Calculated properties

* tetragonal yttrium platinum phosphide (Y2Pt5P2) in P4/mmm: PET-OMat-S (machine-learned potential) isotropic shear modulus μ (Hill approximation) 38.75 GPa, Hill Young's modulus EH 107.3 GPa, elastic stiffness c11 211.3 GPa, elastic stiffness c12 103.8 GPa, elastic stiffness c13 138.2 GPa, elastic stiffness c33 227.7 GPa
* orthorhombic W3ZrS6Te2 in Imm2: r2SCAN+rVV10 DOS near EF (about ±0.4 eV) 0.372 states/eV per atom
* cubic Y-Ga compound YGa3 in Pm-3m, biaxially strained by -3% in the (001) plane, cell otherwise fixed: GGA-PBEsol (remark: without LO-TO splitting) highest optical phonon frequency at Γ 239 cm-1
* tetragonal lead indium telluride (PbIn2Te4) in I422, lattice parameters set to BaIn2Te4 values: GGA-PBEsol directionally averaged hole effective mass (harmonic mean) 0.322 m_0
* rhombohedral scandium(III) sulfide (Sc2S3) in R-3m: HSE06+D3 mean atomic volume 22.6 Å^3/atom
* tetragonal yttrium rhodium aluminum germanide (YRh2AlGe) in P4/nmm: SevenNet-0 (machine-learned potential) min. optical phonon freq. at Γ (imag. as negative) 41.49 cm-1
* orthorhombic calcium lead copper oxide (CaPbCu4O6) in Pmm2: GGA-PBEsol lattice parameter along the a axis 4.009 angstrom, length of lattice vector b 10.47 angstrom, length of lattice vector c 3.712 angstrom, density 6.368 g/cm3, mean nearest-neighbor separation 1.945 angstrom
* L21 ZrCo2Ga, +1% isotropic strain within the (001) plane: PBEsol+SOC magnetization M 0.25 Bohr magnetons per atom
* orthorhombic calcium nickel oxide (CaNi2O3) in Pmmn, lattice parameters set to CaCu2O3 values: r²SCAN calculated energy gap 0.00 eV
* In6GaN6Sb in R3m: r2SCAN-L DOS near EF (about ±0.4 eV) 0.126 states/eV per atom
* tetragonal Ti-Fe-In compound TiFe2In in P4/mmm: r²SCAN (remark: doubtful) formation energy per atom -0.03 eV/atom
* orthorhombic ordered Rb0.8Li0.2I in Immm: HSE calculated direct band gap 4.645 eV
* W3S2Se4 in P3m1, +1% uniaxial strain along [11-20]: HSE06+D3 lattice parameter along the a axis 3.227 angstrom, length of lattice vector c 19.96 angstrom, density 8.547 g/cm3, mean nearest-neighbor separation 2.471 angstrom, d_min(W–first shell) 2.406 angstrom, distance from tungsten to the furthest atom in its first coordination sphere 2.512 angstrom
* orthorhombic lanthanum nickel silicide (LaNi4Si) in Cmmm: AM05 formation energy per atom -0.57 eV/atom
* orthorhombic HIrS2 in Pmn21: r2SCAN+D3(BJ) mean atomic volume 15.7 Å^3/atom
* hexagonal calcium lithium germanide (CaLiGe) in P63/mmc: PET-OMat-S (machine-learned potential) mean atomic volume 21.8 Å^3/atom